DFT results

NiAl(110) on top of TiSi(110) was studied in r²SCAN+rVV10, where its work of separation equals 2.73 J/m², its Wad (capped at 2γ_metal) equals 2.73 J/m², its wetting angle equals 69 ° and its metal–substrate distance equals 1.73 Å.
V(110) on top of rutile-structured TiO2(100) was studied in r²SCAN+rVV10 (remark: this method failed a lab check: a work of adhesion's change between two substrates), where its work of separation equals 2.93 J/m², its Wad (capped at 2γ_metal) equals 2.93 J/m² and its wetting angle equals 90 °.
Within r²SCAN+rVV10, a bilayer of TiNBr is found to have a work of separation of 0.248 J/m², an interlayer shear stiffness of 18.0 GPa/nm and a gap between the layers' outermost nuclei of 2.876 Å.
Within r²SCAN+rVV10, a film of TiC(100) (Fm-3m) on MoS2(0001) (P63/mmc) (remark: this method failed a lab check: work of separation) is found to have a work of separation of 0.51 J/m².
Within r²SCAN+rVV10, P63/mmc Nd(0001) on R-3m LaCuO2(01-12) (remark: this method failed a lab check: work of separation) is found to have a work of separation of 1.64 J/m².
Within r²SCAN+rVV10, Pt3Sn(111) on PdCoO2(01−12) (delafossite structure) is found to have a work of separation of 1.76 J/m², a Wad (capped at 2γ_metal) of 1.76 J/m² and a metal–substrate distance of 1.99 Å.
Within r²SCAN+rVV10, a film of Cu(111) (Fm-3m) on Ga2O3(100) (C2/m) (remark: this method failed a lab check: work of separation) is found to have a work of separation of 0.82 J/m².
Within r²SCAN+rVV10, P6222 TaGe2(0001) on R-3m Ca2PI(0001) (remark: this method failed a lab check: work of separation) is found to have a work of separation of 0.43 J/m².
Within r²SCAN+rVV10, a film of BaTiO3(110) (P4mm) on P2O5(100) (Pnma) is found to have a work of separation of 1.18 J/m², a minimum atom–atom distance between film and substrate of 1.50 Å and an interfacial dipole of -2.16 eV.
Within r²SCAN+rVV10, a film of SrGeO3(11-1) (C2/c) on SrH2(100) (Pnma) is found to have a work of separation of 0.69 J/m², a minimum atom–atom distance between film and substrate of 2.41 Å and an interfacial dipole of -0.94 eV.
Within r²SCAN+rVV10, a film of WSi2(110) (I4/mmm) on MgB7(001) (Imma) (remark: this method failed a lab check: work of separation) is found to have a work of separation of 2.78 J/m².
a film of BaNbO3(100) (Pm-3m) on CuAu3(100) (Pm-3m) was studied in r²SCAN+rVV10, where its work of separation equals 1.90 J/m², its minimum atom–atom distance between film and substrate equals 3.50 Å and its contact potential equals -2.82 eV.
Within r²SCAN+rVV10, a film of Cd(0001) (P63/mmc) on PdTe(10-10) (P63/mmc) is found to have a work of separation of 1.01 J/m², a minimum atom–atom distance between film and substrate of 2.68 Å and a contact potential of -1.05 eV.
Ta(110) on top of RuO2(110) was studied in r²SCAN+rVV10 (remark: this method failed its lab check), where its work of separation equals 4.85 J/m², its Wad (capped at 2γ_metal) equals 4.85 J/m² and its wetting angle equals 46 °.
Within r²SCAN+rVV10, a film of SrMg(100) (Pm-3m) on IrGe(011) (Pnma) is found to have a work of separation of 2.82 J/m², a minimum atom–atom distance between film and substrate of 2.57 Å and a contact potential of -1.42 eV.
Within r²SCAN+rVV10, a film of CaCrO4(101) (I41/amd) on Ga2O3(100) (C2/m) is found to have a work of separation of 0.71 J/m², a minimum atom–atom distance between film and substrate of 2.06 Å and an interfacial dipole of -1.18 eV.
Within r²SCAN+rVV10, Cmc21 ZrGeTe4(010) on Pnma SrTa2O6(001) is found to have a work of separation of 0.39 J/m², a minimum atom–atom distance between film and substrate of 2.75 Å and an interfacial dipole of -0.27 eV.
a film of SiGe(110) (F-43m) on HoNiSb(110) (F-43m) was studied in r²SCAN+rVV10, where its work of separation equals 2.05 J/m² and its minimum atom–atom distance between film and substrate equals 2.26 Å.
P63/mmc C(0001) on P42/mnm SnO2(100) was studied in r²SCAN+rVV10 (remark: this method failed a lab check: work of separation), where its work of separation equals 0.34 J/m².
a film of GeF2(100) (P212121) on MgI2(01-11) (P-3m1) was studied in r²SCAN+rVV10, where its work of separation equals 0.18 J/m², its minimum atom–atom distance between film and substrate equals 1.98 Å and its interfacial dipole equals -0.55 eV.
Within r²SCAN+rVV10, Sn(100) on top of NiSi2(110) is found to have a work of separation of 1.34 J/m², a Wad (capped at 2γ_metal) of 1.19 J/m², a wetting angle of 0 ° and a metal–substrate distance of 2.57 Å.
Within r²SCAN+rVV10, a film of Ta2N(0001) (P-31m) on V2AlC(0001) (P63/mmc) is found to have a work of separation of 5.80 J/m², a minimum atom–atom distance between film and substrate of 2.55 Å and a contact potential of 0.11 eV.
Au(111) on top of Nb2C(0001) was studied in r²SCAN+rVV10, where its work of separation equals 4.11 J/m², its Wad (capped at 2γ_metal) equals 2.45 J/m², its wetting angle equals 0 ° and its metal–substrate distance equals 2.27 Å.
Rh(001) on top of Sr-terminated SrHfO3(101) was studied in r²SCAN+rVV10 (remark: this method failed a lab check: a work of adhesion's change between two substrates), where its work of separation equals 1.43 J/m², its Wad (capped at 2γ_metal) equals 1.43 J/m² and its wetting angle equals 122 °.